Compound; System; Functional; Remark; Result
free pair of neutral aluminum and potassium atoms; b = 0 trajectory on the lowest electronic state found, as a function of relative translational energy; scalar-relativistic PBE0; not checked against measurements; "turning-point distance for a collision energy of 1 eV 2.250 Å; turning-point distance for a collision energy of 3 eV 1.948 Å; turning-point distance for a collision energy of 10 eV 1.563 Å; turning-point distance for a collision energy of 30 eV 1.254 Å; turning-point distance for a collision energy of 100 eV 0.936 Å; turning-point distance for a collision energy of 300 eV 0.642 Å"
the reaction O2* → 2 O* on Ir(111) precovered with 1.9 (EtCp) per nm²; 1.61 nm² cell; harmonic transition-state theory on rev-vdW-DF2; "this method missed its lab check on clean surfaces' barriers; any barrier to entering the layer is left out"; log10 of the unblocked reaction probability per gas-surface encounter at 300 °C (no blocking by the layer) 0.0
homogeneous gas reaction of RhCl(CO)₂ with N₂O yielding RhOCl(CO)₂ and N₂ by transfer of an oxygen atom; -; r2SCAN-D4//ωB97X-D3(BJ); the same calculation in ωB97M-V missed its lab check on activation energies; activation enthalpy ΔH‡ at 298 K for the singlet pathway from isolated reactants 97.5 kJ mol⁻¹
rock salt-type GaN:Mg,Zr (25% Mg, 25% Zr, relative to all cations); 0 GPa, Ga₂₄Mg₁₂Zr₁₂N₄₈ quasirandom supercell, single configuration; LDA; the same calculation in HSE06 missed its lab check; computed VBM–CBM gap (counting any defect levels) 1.61 eV